Calculated properties

When Au on Ca's site in CaF2 in Fm-3m is calculated with DFT-HSE06, the closest gold–fluorine distance, charge state +3 is 1.90 Å, the gold displacement from the lattice site in the +3 charge state is 0.00 Å, the closest gold–fluorine distance, charge state +2 is 1.94 Å, the gold displacement from the lattice site in the +2 charge state is 0.01 Å, the closest gold–fluorine distance, charge state +1 is 1.95 Å and the gold displacement from the lattice site in the +1 charge state is 0.00 Å.